Simulation summary

compound	system	theory	remark	¹⁷O quadrupole coupling constant (C_Q) [MHz]
InGaZnO4 in the amorphous state	O atom (bonded to 1 Ga and 3 Zn; 3.23 Å from the defect) at an O vacancy holding one H (charge +1; as H on metal; the missing O was bonded to 2 In, 1 Ga and 1 Zn; nearest metals In at 2.0 Å, Zn at 2.1 Å, Ga at 2.2 Å, In at 2.8 Å and Zn at 3.2 Å)	HSE06 on r²SCAN geometries	such values missed their lab check; a learned potential made the glass	4.70